First-principles data

When NaPu(HF2)2F2 [P21/c] is calculated with r2SCAN+U, the fluorine 2p occupation number per atom is 5.6 and the barycentre of the filled part of the F 2p band referenced to the valence band edge Ev is -5.46 eV. We ran HSE06 on Co2VTe6 [C2/m, monoclinic] and found that its calculated band gap is 0.00 eV. When La2PdPt3P4 [P-4m2] is calculated with r2SCAN, the average atomic basin volume of lanthanum from Bader analysis is 20.0 Å^3, the average atomic basin volume of palladium from Bader analysis is 17.2 Å^3, the average atomic basin volume of platinum from Bader analysis is 19.8 Å^3 and the average atomic basin volume of phosphorus from Bader analysis is 15.9 Å^3. When InGeF5 [C2/m, monoclinic] is calculated with r2SCAN+rVV10, the b-axis hole mass mh,b is 0.90 m0, the mh* (9° from a*) is 2.2 m0 and the hole effective mass at 9 degrees from the crystallographic c direction is 17 m0.